Simulation summary

TiO2-terminated tetragonal SrTiO3(001), initially bare, with 7.4 O per nm² each replaced by 2 F, cell area 1.21 nm²; r2SCAN+rVV10 (remark: a rebuilt layer, which a real surface needn't reach; the slab may be too thin); mean Bader charge (added F bonded to 1 Sr and 1 Ti) -0.73 e; mean F-Sr bond length (added F bonded to 1 Sr and 1 Ti) 2.444 Å; mean F-Ti bond length (added F bonded to 1 Sr and 1 Ti) 1.889 Å